crystal	symmetry	system	functional	remark	formation energy [eV]
Ge7S3SeTe3	P1	neutral Se vacancy, 70-atom cell, from the pure elements	DFT (r2SCAN)	doubtful: it includes the strain energy of another functional's geometry	1.13
KLi6TaO6	R-3m	neutral K vacancy, 56-atom cell, from the pure elements	rev-vdW-DF2	doubtful: it includes the strain energy of another functional's geometry	3.26
I	Cmcm	neutral I interstitial, 32-atom cell, from the pure elements	HSE06+D3(BJ)	doubtful: it includes the strain energy of another functional's geometry	1.44
tetragonal Mg$_{7}$CuO$_{8}$	P4/mmm	neutral magnesium on the copper site, 64-atom supercell, referenced to the pure elements	hybrid DFT (HSE06)	doubtful: it includes the strain energy of another functional's geometry	-5.18
tetragonal Hf$_{3}$ZrMn$_{2}$	P4/mmm	neutral manganese on the hafnium site (14-fold site), 24-atom supercell, referenced to the pure elements	DFT (PBEsol)	doubtful	1.30
monoclinic Zr$_{5}$Ti$_{3}$N$_{8}$	P2/m	neutral titanium on the zirconium site (site 3 of 3), 32-atom supercell, referenced to the pure elements	BEEF-vdW	doubtful: it includes the strain energy of another functional's geometry	0.16
orthorhombic MgCd$_{2}$HgTe$_{4}$	Amm2	neutral tellurium monovacancy (next to 2 Cd and 2 Hg), 32-atom supercell, referenced to the pure elements	PET-OMAD-S (machine-learned potential)	-	1.76
monoclinic Ge$_{2}$SiC	Pm	neutral interstitial carbon, 24-atom supercell, referenced to the pure elements	DFT (r2SCAN)	-	2.60
rhombohedral Be$_{2}$CdZn$_{2}$Se$_{5}$	R3m	neutral interstitial selenium, 40-atom supercell, referenced to the pure elements	PET-OMat-S (machine-learned potential)	-	1.68
tetragonal MgY$_{2}$ScC	P4/mmm	neutral magnesium on the yttrium site, 40-atom supercell, referenced to the pure elements	hybrid DFT (HSE06)	doubtful: it includes the strain energy of another functional's geometry	1.25
tetragonal UIr$_{2}$Si$_{2}$	I4/mmm	neutral uranium monovacancy, 30-atom supercell, referenced to the pure elements	DFT (LDA)	doubtful: it includes the strain energy of another functional's geometry	2.97
Zr3SSe5	P3m1	neutral O interstitial, 36-atom cell, from the pure elements	N12	doubtful: it includes the strain energy of another functional's geometry	-1.56
cubic NbCo$_{2}$Cu	Fm$\bar{3}$m	neutral cobalt monovacancy, 32-atom supercell, referenced to the pure elements	r²SCAN+rVV10	-	1.00
CdSnAs2	P-4m2	neutral As-on-Sn antisite, 32-atom cell, from the pure elements	optB86b-vdW	doubtful: it includes the strain energy of another functional's geometry	1.03
rhombohedral LaY$_{4}$Se$_{5}$	R$\bar{3}$m	neutral interstitial selenium, 30-atom supercell, referenced to the pure elements	MACE-MPA-0 (machine-learned potential)	-	0.94
orthorhombic Pt$_{3}$NiCuAl$_{7}$	Amm2	neutral aluminum monovacancy (site 3 of 5), 24-atom supercell, referenced to the pure elements	r²SCAN+SOC	doubtful: it includes the strain energy of another functional's geometry	3.41